Computed values

With DFT (LDA), we obtain for tetragonal Fe2WCSn (space group P4/mmm) (+2% (001) biaxial strain) a D(E) averaged from about 0.2 eV below to about 0.2 eV above E_F of 0.756 states/eV per atom, an electron spin polarization in an energy window around E_F of -34.39 %, a maximum atom-resolved spin moment of 1.580 Bohr magnetons, an orbital part of the moment on the most strongly magnetic element of 0.081 Bohr magnetons, a strain energy per atom of 10.55 meV per atom and an average of the two in-plane principal stresses (tension taken as positive) of 7.959 GPa.